| crystal | symmetry | case | method | E_vac − E_CBM [eV] |
|---|---|---|---|---|
| InGa3N3As | Cm, monoclinic | (010) face, 7.0 Å thick layer | r²SCAN+D4 | 4.3 |